Calculations on monoclinic Ga$_{2}$S$_{3}$ with strained cells' levels (r2SCAN, without spin-orbit coupling) yield an electrons' deformation potential of 4.7 eV.
Calculations on Li$_{2}$HgSiTe$_{4}$ (space group I-42m, No. 121) with strained cells' levels (r2SCAN, without spin-orbit coupling) yield an electrons' deformation potential of 3.3 eV.
Calculations on AgGa$_{5}$Te$_{8}$ (space group P-42m, No. 111) (temperature: 600, bands: hse06, carriers: electrons, doping: 19) with strained cells' levels (r2SCAN, without spin-orbit coupling) yield an electrons' deformation potential of 3.1 eV.
Calculations on orthorhombic InS with strained cells' levels (r2SCAN, without spin-orbit coupling) yield an electrons' deformation potential of 2.7 eV.